Simulation summary

cobalt(II,III) sulfide [I4$_{1}$/amd, #141], neutral vacant cobalt site (4-fold site), calculated in a cell of 28 atoms / DFT-PBEsol / avg. 1NN radial relaxation around the defect (+ outward, − inward) 0.025 Å / maximum host-atom displacement 0.048 Å